Simulation summary

* theta-aluminium oxide (No. 12), N–Si complex (NO–SiAl), charge 0, at a 4-fold site of O, Cs symmetry, atom: the defect's N, with 1 Si and 3 Al as neighbours: r2SCAN meta-GGA highest local vibrational mode (LVM) frequency with only this atom allowed to move 908 cm^-1, single-atom vibrational frequency along the axis of intermediate stiffness with all other atoms frozen 612 cm^-1, lowest principal Einstein frequency of the atom with the rest of the lattice held fixed 565 cm^-1
* 3C-carborundum (No. 216), O–O complex (OC–OC), 3C polytype, charge +2, Cs symmetry, atom: the defect's O with the shorter distance to its nearest Si, with 3 Si as neighbours: r2SCAN meta-GGA highest local vibrational mode (LVM) frequency with only this atom allowed to move 556 cm^-1, single-atom vibrational frequency along the axis of intermediate stiffness with all other atoms frozen 545 cm^-1, lowest principal Einstein frequency of the atom with the rest of the lattice held fixed 320 cm^-1
* zinc monoxide (ZnO), Na–vacancy complex (NaZn–VO), charge -1, Cs symmetry, atom: the defect's Na, with 3 O as neighbours: r2SCAN meta-GGA highest local vibrational mode (LVM) frequency with only this atom allowed to move 296 cm^-1, single-atom vibrational frequency along the axis of intermediate stiffness with all other atoms frozen 279 cm^-1, lowest principal Einstein frequency of the atom with the rest of the lattice held fixed 209 cm^-1